With scalar-relativistic r2SCAN, we obtain for an isolated pair of neutral B and Sc atoms (lowest electronic state found, positive if the Sc end is positive) a dipole moment (1.4 Å apart) of 6.58 D, a dipole moment (1.5 Å apart) of 6.81 D, a dipole moment (1.6 Å apart) of 7.09 D and a dipole moment (1.8 Å apart) of 2.96 D.
Calculations on gaseous In(SiH3)Cl2 with PBE0-D3(BJ) yield a In-Si distance (centre to ligand) of 2.555 Å, a In-Cl distance (centre to ligand) of 2.328 Å, an intrinsic atomic orbital charge on the central In of 0.78 e and a Bader charge on the central In of 1.13 e.
Calculations on an O atom (neighbours Ga at 1.82 Å (which has 4 O), Zn at 1.95 Å (5 O), Zn at 2.00 Å (4 O)) in amorphous In-Ga-Zn-O (In:Ga:Zn = 5:1:3) (defect-free, quenched sample 4, 1 eV broadening, energy scale calibrated to ZnO's measured peak) with r2SCAN with half a core hole (remark: such values missed their lab check; a learned potential made the glass) yield an onset of the O K-edge absorption (where the cross-section reaches 0.25 Mb) of 531.86 eV, a centroid of the O K-edge absorption (over 528 to 548 eV) of 538.95 eV, a peak energy of the O K-edge absorption (1st of 3 peaks) of 534.4 eV, a peak energy of the O K-edge absorption (2nd of 3 peaks) of 537.7 eV and a peak energy of the O K-edge absorption (3rd of 3 peaks) of 542.2 eV.
With DFT (r2SCAN), we obtain for Ni-site Ru in amorphous Ni50Ta50 (mean over sites) (remark: a learned potential made the glass) a Bader charge of Ru of -1.11 e, a Bader volume of Ru of 17.4 Å³, a magnetic moment of Ru of 0.0 μB and a distance from Ru to its nearest atom of 2.46 Å.
Calculations on B on Si's site next to a vacancy of O in alpha-quartz SiO2 (P3221) (charge 0, C1 symmetry, atom: the defect's B, with 3 O as neighbours) with DFT (r2SCAN) yield an on-site force constant (stiffest axis, with all other atoms held) of 52.0 eV/Å², an on-site force constant (middle axis, with all other atoms held) of 50.0 eV/Å² and an on-site force constant (softest axis, with all other atoms held) of 13.4 eV/Å².
Calculations on the elementary step Cu(acac)2* → Cu(CH3C(O)CHC(CH2)O)(acac)* + H* over Cu(111) (acac: acetylacetonate) with r2SCAN+rVV10//rev-vdW-DF2 (remark: the same calculation in rev-vdW-DF2 missed its lab check) yield an activation barrier from the adsorbed reactant of 0.97 eV and an energy of the transition state relative to the gas-phase reactant of -1.03 eV.
With DD-PBE0 on HSE06 geometries, we obtain for the H–vacancy complex (H_i–Vac_N) in h-BN (at the measured lattice, charge +1, spin 1/2, about Cs symmetry, nucleus: N with 3 B at 1.39 to 1.47 Å, 1.39 Å from the atom with the most spin, mean of 2 alike) (remark: this charge is never the stable one) an isotropic ¹⁴N hyperfine coupling a of 9.59 MHz, an axial ¹⁴N hyperfine coupling b (A∥ = a + 2b) of 2.05 MHz, a quadrupole coupling eQVzz/h of ¹⁴N of 0.44 MHz and a net spin on the atom (in its Voronoi cell) of 0.025 electrons.
Calculations on the gas-phase oxidative addition Cu(hfac) + H2 → CuH2(hfac) (hfac: hexafluoroacetylacetonate) with PBE0-D3(BJ)//ωB97X-D3(BJ) (remark: the same calculation in ωB97M-V missed its lab check on transition metals' reaction enthalpies; a species has a lower, rearranged form; a species is a high-lying triplet, not what would really form) yield a reaction enthalpy at 298 K of 248.1 kJ/mol.
With B3LYP-D4/C-PCM, we obtain for the second transition state in the aqueous cleavage of the Si-H bond of Si-H on the dimer of a nine-atom cage cut from Si(100) and capped with H (a cluster model of silicon) by HF2⁻ (3 further explicit waters, etchant at 1 mol/L, associative path; at this point: Si-H breaks and H transfer) a Si-H distance (bond to the leaving group) of 1.816 Å and a magnitude of the imaginary frequency of 397 cm-1.
Calculations on an In atom (with a share of the trapped electrons; neighbours O at 2.09, 2.16, 2.18 and 2.19 Å; nearest metal Ga at 2.88 Å; 1.9 Å from the defect) at an O vacancy (charge 0; the missing O was bonded to 2 In, 1 Ga and 1 Zn; nearest metals Ga at 1.6 Å, In at 1.9 Å, Zn at 2.0 Å, In at 2.3 Å and In at 3.6 Å) in a-InGaZnO4 (cooling rate 270 K/ps) with r2SCAN ΔSCF (remark: not checked against measurements; a learned potential made the glass) yield a core-level In 3d binding-energy shift (relative to its element's mean in the defect-free film) of -0.18 eV.
Calculations on the reaction HfCl4 → HfCl3* + Cl* at a full inhibitor layer of trimethoxy(propyl)silane (bound by Si(nPr)(OMe)3 → SiC6H15O3* + ½ H2; 1.9 per nm²), less one molecule per cell, on bare Ru(0001) slab (1.57 nm² cell, gas at 10 Pa) with transition-state theory on rev-vdW-DF2//r2SCAN+rVV10 (remark: not checked against measurements; with estimated vibrations) yield a Arrhenius activation energy of the reaction from the adsorbed state (250 °C) of 0.34 eV, a log10 of the rate constant of the reaction from the adsorbed state in s⁻¹ (250 °C) of 9.8, a log10 of the reverse rate constant in s⁻¹ (250 °C) of 12.0 and a log10 of the forward rate per site in s⁻¹, ignoring the reverse reaction (250 °C) of 4.1.
With r2SCAN+rVV10//rev-vdW-DF2, we obtain for P adlayer on the Ni(111) surface (0.85 nm² cell) (remark: not checked against measurements) a mean formation energy per adsorbate (16.5 per nm², against PH3(g) and H2(g)) of -0.91 eV and a mean formation energy per adsorbate (18.9 per nm², against PH3(g) and H2(g)) of -0.72 eV.